Simulation summary

[HSE06 hybrid DFT] Ca6Sn2O (P-3m1, #164), (10-10) surface, thickness t = 11.9 Å: ionization energy = 3.72 eV
[DFT-LDA] NaBH3 (P-1) (remark: doubtful): hole mass (harmonic mean over directions) = 1.415 m_e
[DFT (PBEsol)] BaTl2Cr2O8 (R-3m, #166), neutral Ba interstitial (Ba_i), 26-atom supercell: calculated widest gap near the Fermi level = 1.215 eV, calculated gap between filled and empty levels = 0.000 eV
[GW (G₀W₀@r²SCAN)] ordered Ga0.75Al0.25As (P3m1, #156): calculated widest gap near the Fermi level = 1.607 eV, calculated gap between filled and empty levels = 1.607 eV; vs measured: Ga0.75Al0.25As (alloy, F-43m): band gap 1.81 eV (film, 300 K, direct, reflectivity)
[r2SCAN meta-GGA] Zr6Zn5In (Immm, #71), (001) surface, thickness t = 19.6 Å: surface energy = 1.78 J/m²
[r2SCAN meta-GGA] Lu2Cu2SrPbSe6 (Amm2, #38) (remark: doubtful): hole mass (harmonic mean over directions) = 1.264 m_e
[HSE06 hybrid DFT] PbO2 (C2/m): calculated smallest direct gap = 0.840 eV
[MACE-MPA-0 (machine-learned potential)] GeAs2Te4 (R-3m, #166), substitutional S impurity at the Ge site (S_Ge), 1 out of 4 (remark: doubtful: it includes the strain energy of another functional's geometry): substitution energy = 1.30 eV
[HSE06 hybrid DFT] Pd5Al2 (C2/c, #15), (001) surface, thickness t = 7.1 Å: work function = 4.47 eV
[r2SCAN meta-GGA] In4GaAs3Sb2 (R3m, #160), (11-20) surface, thickness t = 4.4 Å: ionization energy = 5.24 eV
[MS0] CsRbMg2Bi2 (P4mm, #99), neutral Bi vacancy (V_Bi) (site 2 of 2), 48-atom supercell: calculated gap between filled and empty levels = 0.000 eV
[HSE06 hybrid DFT] BaMg7Al5 (Cm, #8), neutral Al interstitial (Al_i), 26-atom supercell, referenced to the pure elements (remark: doubtful: it includes the strain energy of another functional's geometry): formation energy = 1.31 eV
[mTASK] RbTlI2 (R-3m): electron effective mass = 0.67 electron masses
[r²SCAN+D3(BJ)] ordered Zr0.5Ti0.5Te3 (P-1, #2): volume = 28.3 Å³ per atom
[HSE06 hybrid DFT] ordered Mg0.8Zn0.2Ag (P4/mmm, #123), (110) surface, thickness t = 9.2 Å: work function = 4.11 eV
[r²SCAN+rVV10] La2FeNiGe4 (Amm2, #38), neutral Ni vacancy (V_Ni), 32-atom supercell, referenced to the pure elements: formation energy = 1.07 eV